Simulation summary

An In atom (bonded to 5 O; 2.66 Å from the defect) at interstitial H (charge +1; as a hydroxyl; nearest metals Ga at 2.3 Å, In at 2.7 Å, In at 2.8 Å, Ga at 2.8 Å and In at 3.0 Å) in InGaZnO4 in the amorphous phase was studied in HSE06 on r²SCAN geometries (remark: such values missed their lab check, which had only other elements; a learned potential made the glass), where its quadrupole coupling C_Q of ¹¹⁵In equals -199 MHz. An In atom (bonded to 4 O at 2.04 to 2.11 Å) in non-crystalline In–Ga–Zn oxide with [In]:[Ga]:[Zn] = 2:1:1 (sample 6, generated by quenching, no defect introduced) was studied in HSE06 on r²SCAN geometries (remark: such values missed their lab check, which had only other elements; a learned potential made the glass), where its quadrupole coupling C_Q of ¹¹⁵In equals 113 MHz. Within HSE06 on r²SCAN geometries, an In atom (bonded to 5 O; 3.16 Å from the defect) at interstitial H (charge -1; as H on metal; nearest metals Zn at 1.8 Å, In at 1.9 Å, Zn at 3.0 Å, Zn at 3.1 Å and In at 3.2 Å) in non-crystalline In–Ga–Zn oxide with [In]:[Ga]:[Zn] = 4:2:3 (remark: such values missed their lab check, which had only other elements; a learned potential made the glass; usually not the lowest form at this charge) is found to have a quadrupole coupling C_Q of ¹¹⁵In of -238 MHz. An In atom (bonded to 4 O at 1.98 to 2.22 Å) in non-crystalline In–Ga–Zn oxide with [In]:[Ga]:[Zn] = 5:1:6 (sample 3, generated by quenching, no defect introduced) was studied in LAK on r²SCAN geometries (remark: such values missed their lab check, which had only other elements; a learned potential made the glass), where its quadrupole coupling C_Q of ¹¹⁵In equals -456 MHz. Within LAK on r²SCAN geometries, an In atom (bonded to 4 O at 2.02 to 2.12 Å) in non-crystalline In–Ga–Zn oxide with [In]:[Ga]:[Zn] = 2:1:2 (sample 2, generated by quenching, no defect introduced) (remark: such values missed their lab check, which had only other elements; a learned potential made the glass; the sign means little, as η is near 1) is found to have a quadrupole coupling C_Q of ¹¹⁵In of -204 MHz. Within r²SCAN with semicore states, an In atom (bonded to 6 O at 2.00 to 2.46 Å) in amorphous In-Ga-O with In:Ga = 2:1 (sample 2, generated by quenching, no defect introduced) (remark: such values missed their lab check, which had only other elements; a learned potential made the glass) is found to have a quadrupole coupling C_Q of ¹¹⁵In of -323 MHz. An In atom (bonded to 5 O at 2.04 to 2.21 Å) in non-crystalline In–Ga–Zn oxide with [In]:[Ga]:[Zn] = 3:1:2 (sample 3, generated by quenching, no defect introduced) was studied in r²SCAN with semicore states (remark: such values missed their lab check, which had only other elements; a learned potential made the glass; the sign means little, as η is near 1), where its quadrupole coupling C_Q of ¹¹⁵In equals -301 MHz. An In atom (with a share of the trapped electrons; neighbours O at 2.07, 2.21, 2.24 and 2.33 Å; nearest metal In at 2.84 Å; 2.47 Å from the defect) at interstitial H (charge -1; as a hydroxyl; nearest metals In at 2.4 Å, In at 2.5 Å, In at 2.8 Å, In at 2.9 Å and In at 2.9 Å) in amorphous In-Ga-Zn oxide (In:Ga:Zn = 4:1:1) was studied in LAK on r²SCAN geometries (remark: such values missed their lab check, which had only other elements; a learned potential made the glass; it may ionize in a larger cell; metals trap two of the electrons, and in HSE06 such forms are almost never as stable as charge +1; includes a lasting rearrangement of the glass), where its quadrupole coupling C_Q of ¹¹⁵In equals -149 MHz and its field-gradient asymmetry η equals 0.78.